Computed values

[DFT-PBEsol] Cu_3 on Ru(0001)-(2×2)-O (0.25 ML, hcp sites), no chemical reaction with the support (remark: the same calculation in r2SCAN+rVV10 missed its lab check): energy of the heaped or upright form less the flat-lying form = 1.23 eV
[DFT-PBEsol] Au5 cluster adsorbed on graphene, no chemical reaction with the support (remark: the same calculation in r2SCAN+rVV10 missed its lab check; a larger cell may hold a lower, longer shape; the program warned about an electronic state): energy of the heaped or upright form less the flat-lying form = -0.53 eV
[DFT-PBEsol] copper cluster (4 atoms) on SiO2 (α-cristobalite, (101) surface, 4.9 Si-H per nm²), no chemical reaction with the support (remark: the same calculation in r2SCAN+rVV10 missed its lab check; rests on an intact structure that is metastable against reacting with the surface): energy of the heaped or upright form less the flat-lying form = 0.97 eV
[HSE06+D3(BJ)//r²SCAN+rVV10] 6-atom Mo nanocluster on ML h-BN, no chemical reaction with the support (remark: the same calculation in r2SCAN+rVV10 missed its lab check; the program warned about an electronic state): energy of the heaped or upright form less the flat-lying form = -2.13 eV
[r²SCAN+rVV10] a 6-atom Co cluster on monolayer WSe2, unreacted with the surface (remark: this method missed its lab check; rests on an intact structure that is metastable against reacting with the surface): energy of the heaped or upright form less the flat-lying form = -0.73 eV
[DFT-PBEsol] 4-atom palladium nucleus on the clean AlN(10-10) surface, no chemical reaction with the support (remark: the same calculation in r2SCAN+rVV10 missed its lab check): energy of the heaped or upright form less the flat-lying form = 0.06 eV
[DFT-PBEsol] a 5-atom Ru cluster on monolayer 1T-PtSe2, unreacted with the surface (remark: the same calculation in r2SCAN+rVV10 missed its lab check; rests on an intact structure that is metastable against reacting with the surface; the flat form isn't level): energy of the heaped or upright form less the flat-lying form = -0.84 eV
[r²SCAN+rVV10] Al_5 on bare Ge(100)-p(2×2) featuring buckled surface dimers, no passivation, no chemical reaction with the support (remark: this method missed its lab check; a much lower form may have been missed; rests on an intact structure that is metastable against reacting with the surface; the flat form isn't level): energy of the heaped or upright form less the flat-lying form = 1.23 eV
[r²SCAN+rVV10] a 6-atom Nb cluster on W(110), unreacted with the surface (remark: this method missed its lab check): energy of the heaped or upright form less the flat-lying form = 1.72 eV
[HSE06+D3(BJ)//r²SCAN+rVV10] Au_6 cluster on the clean wurtzite ZnO(10-10) surface, no chemical reaction with the support (remark: the same calculation in r2SCAN+rVV10 missed its lab check; a larger cell may hold a lower, longer shape): energy of the heaped or upright form less the flat-lying form = -0.20 eV
[DFT-PBEsol] 3-atom iridium nucleus on the clean RuO2(110) surface, no chemical reaction with the support (remark: the same calculation in r2SCAN+rVV10 missed its lab check; the slab's magnetism may be an artefact): energy of the heaped or upright form less the flat-lying form = 0.36 eV
[r²SCAN+rVV10] Ru_3 cluster on a 1T-SnS2 monolayer, no chemical reaction with the support (remark: this method missed its lab check; a much lower form may have been missed; rests on an intact structure that is metastable against reacting with the surface; its magnetic state differs between methods; the flat form isn't level): energy of the heaped or upright form less the flat-lying form = 0.67 eV
[rev-vdW-DF2] a 6-atom Ru cluster on bare α-MoO3(010), unreacted with the surface (remark: the same calculation in r2SCAN+rVV10 missed its lab check): energy of the heaped or upright form less the flat-lying form = -0.73 eV
[DFT-PBEsol] a 4-atom Pd cluster on bare α-Al2O3(0001), unreacted with the surface (remark: the same calculation in r2SCAN+rVV10 missed its lab check; the flat form isn't level): energy of the heaped or upright form less the flat-lying form = 0.48 eV
[r²SCAN+rVV10] 2-atom Ir nanocluster on adsorbate-free beta-Si3N4(0001), no chemical reaction with the support (remark: this method missed its lab check; the surface is metastable, as it has a lower form): energy of the heaped or upright form less the flat-lying form = 4.05 eV
[DFT-PBEsol] cluster of 5 W atoms on the bare monoclinic HfO2(-111) surface, no chemical reaction with the support (remark: the same calculation in r2SCAN+rVV10 missed its lab check; rests on an intact structure that is metastable against reacting with the surface): energy of the heaped or upright form less the flat-lying form = -1.30 eV